{"compound": "CrNbS4", "space_group": "#187", "system": "(0001) plane strained biaxially by -0.5%", "method": "rev-vdW-DF2", "remark": "doubtful", "DOS within ~0.2 eV of EF [states/eV per atom]": 0.456, "strain-induced change in total energy [meV per atom]": 0.664, "half-trace of the in-plane stress tensor (compression negative) [GPa]": -1.220}
{"compound": "ordered Ba0.5Sr0.5ZrO3", "space_group": "#44", "system": "+2.4% uniaxial strain parallel to [001]", "method": "GGA-PBEsol", "theoretical min. direct gap [eV]": 3.373}